Calculated properties

| compound | system | method | remark | Bader atomic charge q(Ru) in the electronic ground state [e] | Q_Bader of Ru (final state, incl. core-hole charge) [e] |
|---|---|---|---|---|---|
| Ru(0001), with a quarter layer of O in hcp hollows (2×2) | surface Ru atom (bonded to O and 9 Ru, and to Mo of the adsorbate; 1.2 Å below the adsorbate-free surface's top heavy atom; one of 2 alike) beside reacted Mo(C6H6)2 (split into C6H6Mo (on O and Ru) and C6H6 (with no bond to the surface)), coverage 0.99 per nm² | r2SCAN on r2SCAN+rVV10 geometries | other products may be lower | 0.04 | -0.26 |
| pristine RuAl(110) | surface Ru atom (bonded to 6 Al and 4 Ru, and to O of the adsorbate; level with the adsorbate-free surface's top heavy atom) beside intact adsorbed Ti(OMe)4, surface coverage 1.00 nm⁻² | r2SCAN on r2SCAN+rVV10 geometries | - | -1.50 | -1.39 |